Simulation summary

* Zn2CdS2Te (P3m1): HSE06 average electron effective mass 0.17 mₑ
* Ge4SSe3 (P21/m): LDA (remark: doubtful) average electron effective mass 0.27 mₑ
* Ti3HfMg2O10 (Cm): PBEsol (remark: doubtful) average electron effective mass 2.53 mₑ
* KGeTe3 (P-1): N12 average electron effective mass 0.59 mₑ
* α-ZrNCl: LDA (remark: doubtful) average electron effective mass 0.47 mₑ
* Ge2STe (Pmc21), 2D slab, 1-layer slab: HSE06 average electron effective mass 0.58 mₑ
* CaRb2Br4 (C2/m): LDA average electron effective mass 0.34 mₑ
* AlGaSeS (P3m1): PBEsol+D3 average electron effective mass 0.56 mₑ
* Mg2ZrTiO6 (R3): TPSS average electron effective mass 4.52 mₑ
* HgZnAu4Ge2S8 (Pm): r²SCAN average electron effective mass 0.48 mₑ
* Ba2GeTe4 (P21/m): r²SCAN (remark: doubtful) average electron effective mass 0.64 mₑ
* Sc3InGa2Al4N10 (C2): PBEsol (remark: doubtful: it relaxed to a cell whose proportions differ from the given one's by over 8%) average electron effective mass 0.36 mₑ
* Be3ZnTeS3 (R3m): r²SCAN average electron effective mass 0.35 mₑ
* NiBa2F6 (P-3m1): r2SCAN+rVV10 (remark: doubtful) average electron effective mass 4.96 mₑ
* Sr4CaO5 (I4/m): vdW-DF (remark: doubtful) average electron effective mass 0.53 mₑ
* SrSiO3 (Pna21): r²SCAN average electron effective mass 0.51 mₑ
* FeC6Sn2N6 (P-3), sheet, 1 layer: HSE06+D3 (remark: doubtful) average electron effective mass 2.79 mₑ
* Mg2CdZnS3Te (Pm): PBEsol average electron effective mass 0.20 mₑ
* LuLaS3 (Pnma): r²SCAN average electron effective mass 1.15 mₑ
* fergusonite NbDyO4: HSE06 (remark: doubtful) average electron effective mass 1.42 mₑ
* Cs2Rh2Se3S (Cm): r2SCAN+SOC (remark: doubtful) average electron effective mass 0.35 mₑ
* LiNa3B4C4 (P-6m2): HSE06 average electron effective mass 0.29 mₑ
* Cu3AgSb4S8 (Pm): LDA average electron effective mass 0.36 mₑ
* CaSrPb2Te4 (P2/m): r²SCAN average electron effective mass 0.23 mₑ